{"formula": "monoclinic HfO2(001) on amorphous SiO2", "case": "O vacancy (charge 0; 5.9 Å into the monoclinic HfO2 from the interface; nearest its centre are Hf at 2.0 Å, Hf at 2.0 Å and Hf at 2.1 Å) in a stack", "xc": "PBEsol on HSE06 geometries", "remark": "atoms' shifts narrowly missed their lab check; one small model of the interface", "mean initial-state O 1s core-electron binding energy shift (ΔCEBE) induced by the defect on 3 atoms lying 2.9 Å from its centre [eV]": 0.04, "defect-induced initial-state O 1s core-level shift for one atom 3.0 Å from the defect center [eV]": 0.00, "defect-induced initial-state O 1s core-level shift for one atom 3.3 Å from the defect center [eV]": 0.00, "defect-induced initial-state O 1s core-level shift for one atom 3.5 Å from the defect center [eV]": -0.01, "defect-induced initial-state Hf 4f core-level shift for one atom 3.5 Å from the defect center [eV]": 0.00, "defect-induced initial-state Hf 4f core-level shift for one atom 3.7 Å from the defect center [eV]": 0.03}